Computed values

SnTiZr [P4/nmm] | DFT-PBEsol | density of states within about 0.2 eV of the Fermi level 0.942 states/eV per atom | shear modulus (Hill average) 38.27 GPa | Young's modulus (Hill average) 103.6 GPa | elastic constant C11 131.9 GPa | elastic constant C12 118.1 GPa | elastic constant C13 89.93 GPa